amorphous In-Ga-Zn oxide (In:Ga:Zn = 5:1:3), O atom (bonded to 1 Ga and 2 Zn; 2.57 Å from the defect) at an O vacancy holding two H (charge 0; as two H on metals; the missing O was bonded to 2 In and 2 Zn; nearest metals In at 2.1 Å, Zn at 2.3 Å, In at 2.4 Å, Zn at 2.6 Å and Zn at 3.7 Å) by HSE06 on r2SCAN geometries (remark: such values missed their lab check; a learned potential made the glass) => ¹⁷O NMR quadrupolar coupling parameter C_Q 5.43 MHz
In-Ga-Zn oxide (amorphous, 2:3:1 metal atomic ratio), O atom (bonded to 1 In and 2 Ga; 3.23 Å from the defect) at interstitial H (charge +1; as a hydroxyl; nearest metals Ga at 2.3 Å, Ga at 2.6 Å, In at 2.6 Å, In at 3.0 Å and Ga at 3.0 Å) by r2SCAN (remark: such values missed their lab check; a learned potential made the glass) => ¹⁷O NMR quadrupolar coupling parameter C_Q 4.16 MHz, quadrupole asymmetry parameter η 0.58
elementary step RuO4* → RuO3* + O* on CH3-covered Ru(0001) with 5.9 preadsorbed CH3 per nm², 1.02 nm² cell by harmonic transition-state theory on optB88-vdW//rev-vdW-DF2 (remark: the same calculation in rev-vdW-DF2 missed its lab check on clean surfaces' barriers; any barrier to entering the layer is left out; may be too fast, as any rise to the separated fragments isn't counted) => log10 of the reactive uptake coefficient at 300 °C, excluding site blocking by the layer 0.0
interstitial H near the interface of amorphous Al2O3 on SnO(001), 0.0 Å into the SnO from interface 1, bonded to 1 O at charge +1, bonded to 1 Sn at charge -1 by HISS (remark: one site in one model; a metastable level in HSE06; includes a wider rearrangement of the stack; the H stays a proton, with its electrons on the stack's own atoms; the same calculation in HSE06 missed its lab check) => 0/-1 CTL relative to the SnO VBM 0.02 eV
gaseous SiH2(NHtBu), name: (tert-butylamido)dihydridosilicon by binary-encounter-Bethe (BEB) theory on G0W0 levels//ωB97X-D3(BJ) (remark: not checked against measurements) => σ_ion (total, electron impact, 8 eV) 0.102 Å², σ_ion (total, electron impact, 10 eV) 0.472 Å², σ_ion (total, electron impact, 12 eV) 1.02 Å², σ_ion (total, electron impact, 15 eV) 2.92 Å², σ_ion (total, electron impact, 20 eV) 7.15 Å², σ_ion (total, electron impact, 30 eV) 13.2 Å²
amorphous phase of GeS2, reaction S-S + CH3OH → S-OCH3 + H-S of one molecule with one S-S bond, at one 2.05 Å bond picked as typical, with the attacked S bonded to 1 S and 1 Ge, and the leaving S to 1 S and 1 Ge at an angle of 93° to the bond, in the product by r2SCAN+rVV10 (remark: a learned potential made the glass) => atoms-in-molecules (AIM) charge on the S undergoing attack 0.28 e, Bader charge on the leaving S atom -0.31 e, q_Bader(O of the molecule) -1.09 e, Bader charge of the transferred hydrogen 0.00 e
SiH3SiH(a) → SiH3(a) + SiH(a), Ti5Si3(0001), Si/Ti termination by harmonic transition-state theory on rev-vdW-DF2 (remark: this method missed its lab check on barriers; the program warned about an electronic state; an earlier saddle may be higher) => log10 of the rate constant of the forward reaction in s⁻¹ at 200 °C 10.1, log10 of the rate constant of the forward reaction in s⁻¹ at 300 °C 10.5, log10 of the rate constant of the forward reaction in s⁻¹ at 400 °C 10.7, log10(k_rev/s⁻¹) at 300 °C, per site at unit coverages 0.8
Si2N2O [#36], antisite O on the N sublattice (O_N), net spin 0 μB at charge +1 and 1 μB at charge 0 by r2SCAN (remark: one charge is never the lowest (negative U); such values missed their lab check) => reorganisation energy λ for q = +1, starting at the q = 0 equilibrium geometry 2.91 eV
TiO2:Ga,Sb (α-PbO2 type, 1 Ga_Ti + 1 Sb_Ti per 16 f.u.), lowest arrangement found, stress-free, space group P1 by r2SCAN+rVV10 (remark: not checked against measurements; the α-PbO2-type cell's phonons weren't tested) => average bond length dav of Ti 1.942 Å, effective number of neighbours coordinating titanium 5.6, average bond length dav of Sb 1.977 Å, effective number of neighbours coordinating antimony 6, average bond length dav of Ga 1.978 Å, effective number of neighbours coordinating gallium 5.8
hydroxylated m-HfO2(-111) slab with 2.3 singly coordinated and 2.3 bridge-bonded OH groups per nm² of surface, C atom (in C3NiO3; bonded to O and Ni; one of 2 alike) of the adsorbed product of the step Ni(CO)4 → Ni(CO)3* + CO, coverage 0.76 per nm² by r2SCAN+rVV10 (remark: the product may have lower forms) => bond length d(C-O) 1.14 Å, bond length d(C-Ni) 1.79 Å, height h above the top non-H atom of the adsorbate-free slab 1.5 Å
clean TiN(100) surface, ordered monolayer of the alcohol C12H26O (R-OH → RO* + ½ H2, R = dodecyl), 4.48 molecules per nm², 2 per cell by r2SCAN+rVV10 on rev-vdW-DF2 geometries (remark: this kind of calculation missed its lab check; such changes were mostly too negative) => Φ_coated − Φ_uncoated 0.30 eV
SH/H-terminated Ge(100)-(2×1) (one of each per dimer, all SH on the same side of the dimer row), band of the antisymmetric Hf-N stretch of N bonded to two C and Hf (mixed with the rock of CH3 bonded to N; symmetric N-C stretch of CH3 bonded to N; one mode per cell) at the reacting site after the step S-H* + Hf(NMe2)4 → S-Hf(NMe2)3* + HNMe2, 1.3 nm² cell by PBEsol (remark: not checked against measurements; the product may have lower forms) => IR band intensity per simulation cell (electric field along the surface normal) 5.8 km/mol